Computed values

LiBeN in P2_1/c, element: Li, temperature: 900, vacancies: 2 by PET-MAD, by classical dynamics -> log₁₀ Dtr of Li (or upper bound) at 900 K for a vacancy fraction of 2% on its sublattice (universal-potential MD) -6.82 cm²/s, log₁₀ Li-ion conductivity (or upper bound) at 900 K with 2% Li vacancies from MD with a universal interatomic potential -1.58 S/cm, activation energy for Li diffusion with 2% Li vacancies from MD with a universal potential 0.42 eV